{"compound": "tetragonal Zr5Fe4Rh", "space_group": "No. 123", "method": "r2SCAN", "density of states N(E) averaged over approximately E_F ± 0.2 eV [states/eV per atom]": 0.591, "spin polarization ratio near the Fermi energy [%]": 19.69, "largest local spin magnetic moment μ_spin [μB]": 1.322}
{"compound": "RuIrCu", "system": "(101) film, about 10 Å thick", "method": "HISS", "density of states N(E) averaged over approximately E_F ± 0.2 eV [states/eV per atom]": 0.624}
{"compound": "trigonal Ta5Mo", "space_group": "No. 164", "system": "(10-10) slab, 8.0 Å thick layer", "method": "PBEsol", "density of states N(E) averaged over approximately E_F ± 0.2 eV [states/eV per atom]": 1.269}
{"compound": "Ba3Cu2O5", "system": "(010) film, thickness ≈ 8 Å, indices referred to the ordered cell", "method": "SOGGA", "density of states N(E) averaged over approximately E_F ± 0.2 eV [states/eV per atom]": 0.704}
{"compound": "PtBiSe", "space_group": "P213", "system": "(001) surface, 12.9 Å film", "method": "PBEsol", "density of states N(E) averaged over approximately E_F ± 0.2 eV [states/eV per atom]": 0.365}
{"compound": "hexagonal BaPd2Ge", "space_group": "No. 194", "system": "(11-20) slab, 4.4 Å thick layer", "method": "BLYP", "remark": "doubtful", "density of states N(E) averaged over approximately E_F ± 0.2 eV [states/eV per atom]": 0.300}
{"compound": "orthorhombic Pd2Al", "space_group": "No. 62", "system": "(001) slab, 15.6 Å thick layer", "method": "mTASK", "density of states N(E) averaged over approximately E_F ± 0.2 eV [states/eV per atom]": 0.355}
{"compound": "cubic ordered Ba0.5Ca0.5Au", "space_group": "No. 225", "method": "PBEsol", "density of states N(E) averaged over approximately E_F ± 0.2 eV [states/eV per atom]": 0.625, "⟨v_F⟩ [10⁵ m/s]": 5.759, "arithmetic mean of the Voigt and Reuss shear moduli [GPa]": 11.37, "Young's modulus E in the Hill approximation [GPa]": 31.49, "elastic stiffness coefficient c11 [GPa]": 69.05, "elastic stiffness coefficient c12 [GPa]": 33.58}
{"compound": "tetragonal CoNiCuAl3", "space_group": "No. 99", "system": "(110) slab, 6.1 Å thick layer", "method": "r2SCAN", "density of states N(E) averaged over approximately E_F ± 0.2 eV [states/eV per atom]": 0.425, "spin polarization ratio near the Fermi energy [%]": -18.03}
{"compound": "silver nickel oxide (AgNiO2)", "system": "(100) film, slab thickness of about 10 Å, indexed in the ordered cell, O atoms nearest the surface replaced with Se", "method": "PBEsol", "density of states N(E) averaged over approximately E_F ± 0.2 eV [states/eV per atom]": 0.613, "spin polarization ratio near the Fermi energy [%]": -31.57, "largest local spin magnetic moment μ_spin [μB]": 0.479}
{"compound": "hexagonal Mg3YZn3", "space_group": "No. 176", "system": "(0001) slab, 6.8 Å thick layer", "method": "HSE06", "density of states N(E) averaged over approximately E_F ± 0.2 eV [states/eV per atom]": 0.493}
{"compound": "monoclinic Y3Ag2Si4", "space_group": "No. 12", "system": "(010) slab, 6.3 Å thick layer", "method": "HSE06", "density of states N(E) averaged over approximately E_F ± 0.2 eV [states/eV per atom]": 0.299}